Q: What does r2SCAN+rVV10 give for GdYAsI2 [P3m1]?
A: The unsigned on-site spin magnetic moment (Gd, w/ SOC) is 7.04 μB.

Q: What does r2SCAN give for BaNbO8P2 [C2/m]?
A: The maximum sphere-projected spin moment is 0.46 μB.

Task: estimate the r2SCAN result for IrPdZnIn [F-43m].
Answer: CIELAB lightness L* 80, CIELAB a* (+ red, − green) -4, b* coordinate in CIELAB colour space 10 and CIELAB chroma C* 11

Task: estimate the r2SCAN+rVV10 result for Ca2SSb2Sr2 [I4/mmm].
Answer: ∂E_g/∂p -34.4 meV/GPa, calculated change in band gap per unit volumetric strain 1.44 eV, calculated V(∂E_g^dir/∂V) 1.23 eV and bulk modulus B 41.9 GPa

Q: What does HSE06 give for Cr3NiO24S6 [R3]?
A: The calculated smallest valence-to-conduction band separation at the same k-point is 1.07 eV.

Q: What does r2SCAN give for AgGa4Ir3Sr2 [P-4m2]?
A: The real dielectric function ε_1(633 nm) is -6.1 and the imaginary part of the relative permittivity at 633 nm is 18.

Q: What does r2SCAN+U+rVV10 give for Bi3Mn4O12(NO3) [P312]?
A: The effective mass of holes in the a–b plane is 1.0 m0 and the hole effective mass along [001] is 1.7 m0.

Task: estimate the r2SCAN result for AgCu2Ga [Pmmn].
Answer: volume-normalized absorption cross section of a small nanosphere in water (400–700 nm) 24 μm²/μm³ and volume-normalized absorption cross section of a small nanosphere in water (700–1350 nm) 1.8 μm²/μm³

Q: What does r2SCAN+rVV10 give for BrHPt [Ama2]?
A: The electron density-of-states effective mass is 3.4 m0, the CB effective density of states at 300 K is 1.6e+20 per cm³, the energy distance from the lowest conduction band to the next is 0.54 eV, the effective hole mass is 2.0 m0, the hole density-of-states effective mass is 6.7 m0 and the effective density of states at the valence band edge at 300 K is 4.3e+20 per cm³.

Q: What does HSE06 give for Cs6BaBr8 [R-3]?
A: The calculated smallest valence-to-conduction band separation at the same k-point is 5.40 eV, the calculated E_g (with SOC) is 5.19 eV and the calculated min. direct gap (incl. SOC) is 5.22 eV.

Task: estimate the r2SCAN result for AlPd6Sc [P4/mmm].
Answer: N(E_F) 0.71 per eV per atom

Q: What does r2SCAN give for In4PtRhY2 [Amm2]?
A: The yttrium 4d occupation number per atom is 2.0, the DOS-weighted average of E − E_F over occupied Y 4d states is -2.42 eV, the rhodium 4d occupation number per atom is 8.5, the DOS-weighted average of E − E_F over occupied Rh 4d states is -2.25 eV, the platinum 5d occupation number per atom is 9.0 and the DOS-weighted average of E − E_F over occupied Pt 5d states is -3.51 eV.

Q: What does r2SCAN+rVV10 give for Ge2Na6Se7 [C2/c]?
A: The V_zz(Ge) is 4.27 ×10²¹ V/m², the electric field gradient asymmetry η at the germanium nucleus is 0.27, the unsigned quadrupole coupling constant (QCC) of Ge is 20.2 MHz and the highest Ge NQR frequency is 3.35 MHz.

Task: estimate the r2SCAN result for AuCoTi4 [P4/mmm].
Answer: magnetization M 0.1 μB/atom

Task: estimate the r2SCAN shifted to the HSE06 gap result for strontium hydride fluoride [Pnma].
Answer: energy at which direct absorption first reaches 1 per micrometre 5.11 eV, calculated absorption onset relative to the band gap 0.21 eV, energy at which direct absorption first reaches 10 per micrometre 5.35 eV, 589 nm absorption coefficient due to k-conserving transitions 0.00 per μm and ideal solar conversion efficiency of a 0.5 micron thick PV cell without phonon-assisted absorption 0.0 %

Q: What does r2SCAN give for Ag4Ga4La3 [Immm] (remark: metallic, and in good metals electrons carry most of the heat)?
A: The B/G is 2.92, the longitudinal speed of sound is 3.70 km/s, the transverse sound velocity is 1.79 km/s, the mean sound velocity v_m is 2.02 km/s, the T_D is 211 K and the amorphous limit of the lattice thermal conductivity is 0.50 W/m-K.

Q: What does r2SCAN give for AgLa8Mg2 [C2/m]?
A: The E_form is -0.1 eV atom⁻¹.

Q: What does r2SCAN+U+rVV10 give for Fe(NO3)3·5H2O [P-1]?
A: The E_form is -0.9 eV atom⁻¹.

Q: What does r2SCAN give for Bi2Pd8Sb [C2/m]?
A: The unsigned quadrupole coupling constant (QCC) of Sb is 84.3 MHz and the highest Sb NQR frequency is 25.0 MHz.

Task: estimate the r2SCAN result for IO6SrTl [P312].
Answer: effective mass of holes in the a–b plane 8.0 m0 and hole effective mass along [001] 21 m0

Task: estimate the r2SCAN+rVV10 result for C10H8Er2N4O14S [C2/c].
Answer: electron band mass 8.70 m0

Task: estimate the r2SCAN+U+rVV10 result for Cl7Cr2Cs3 [I4/mmm].
Answer: E_form -1.9 eV atom⁻¹

Q: What does r2SCAN give for CSn3Zr5 [P63/mcm]?
A: The D(E_F) with spin-orbit interaction is 0.64 per eV per atom.

Q: What does r2SCAN+U+rVV10 shifted to the HSE06 gap give for Br5MnNa [P-1]?
A: The refractive index (589 nm, 48° from c) is 1.32, the real part of the refractive index at 589 nm with the electric field 33° off the b axis is 1.54 and the refractive index (589 nm, 45° from c) is 1.80.

Task: estimate the r2SCAN+rVV10 result for La4S7Y [Cm].
Answer: plasma frequency ω_p 1.94 eV, root-mean-square Fermi velocity 5.13 ×10⁵ m/s, ρ·λ 68.6 ×10⁻¹⁶ Ω m², minimum plasma frequency 0.92 eV, maximum Drude plasma frequency 2.88 eV and ρλ product along the best axis 32.4 ×10⁻¹⁶ Ω m²

Q: What does r2SCAN+rVV10 give for CaCl6Cs2Cu2 [C2/m]?
A: The average Bader volume per Cs atom is 38.2 Å3, the average Bader volume per Ca atom is 12.8 Å3, the average Bader volume per Cu atom is 14.7 Å3 and the average Bader volume per Cl atom is 31.7 Å3.

Q: What does r2SCAN give for MoPtV2 [P4/mmm]?
A: The modulus of rigidity is 83.6 GPa, the modulus of elasticity in tension is 222 GPa, the transverse contraction ratio is 0.33, the crystal density is 11.3 g/cm^3, the bulk modulus B is 214 GPa and the universal elastic anisotropy (A_U) is 0.66.

Task: estimate the r2SCAN result for CsO6Po2 [Fd-3m].
Answer: average Bader volume per Cs atom 39.7 Å3, average Bader volume per Po atom 12.6 Å3 and average Bader volume per O atom 16.4 Å3

Task: estimate the r2SCAN+U+rVV10 result for Cl9Fe2K3 [P-3m1].
Answer: electron density-of-states effective mass 5.8 m0, CB effective density of states at 300 K 3.5e+20 per cm³, separation between the lowest conduction band and the next one of the same spin 0.05 eV, effective hole mass 2.5 m0, hole density-of-states effective mass 7.4 m0 and effective density of states at the valence band edge at 300 K 5e+20 per cm³

Q: What does r2SCAN give for Ni3Pt4Sb [I4/mmm]?
A: The plasma frequency ω_p is 4.40 eV, the root-mean-square Fermi velocity is 3.31 ×10⁵ m/s, the ρ·λ is 13.1 ×10⁻¹⁶ Ω m², the minimum plasma frequency is 4.23 eV, the maximum Drude plasma frequency is 4.71 eV and the ρλ product along the best axis is 12.9 ×10⁻¹⁶ Ω m².

Task: estimate the r2SCAN result for LaAg6Al2 [P4/mmm] (remark: metallic, and in good metals electrons carry most of the heat).
Answer: B/G 3.32, longitudinal speed of sound 3.93 km/s, transverse sound velocity 1.82 km/s, mean sound velocity v_m 2.05 km/s, T_D 226 K and amorphous limit of the lattice thermal conductivity 0.58 W/m-K

Q: What does r2SCAN give for Rb2NaZn2F7 [I4/mmm]?
A: The nearest-neighbour Zn–F distance is 1.98 Å, the nearest-neighbour Na–F distance is 2.78 Å and the nearest-neighbour Rb–F distance is 2.85 Å.